Q: What does rev-vdW-DF2//r²SCAN+rVV10 give for a neutral Pb atom on Ge's site in clean Ge(111)-2×2 with adatoms (1.66 nm² cell) (remark: r2SCAN+rVV10 missed its lab check)?
A: The segregation energy from the sixth atomic layer to an adatom site, negative if favourable is -1.30 eV, the layer-6-to-top-layer segregation energy at an adatom-bearing site, negative if favourable is -0.59 eV, the ΔE_seg(6→1, 3-fold site), negative = favourable is -0.84 eV, the segregation energy from the sixth atomic layer to the second atomic layer, negative if favourable is -0.43 eV and the ΔE_seg from layer 6 to layer 3, negative when the atom prefers layer 3 is -0.21 eV.